DFT results

1. near-interface oxygen vacancy in the a-Al₂O₃/SnO(001) stack, distance to interface 2 = 4.9 Å, in a-Al₂O₃, Al coordination number 3: HISS (remark: one site in one model; one charge is only metastable; a lower structure may be missing; the same calculation in HSE06 missed its lab check) +2/+1 trap level above the SnO valence band edge 0.96 eV, +2/0 trap level above the SnO valence band edge 0.42 eV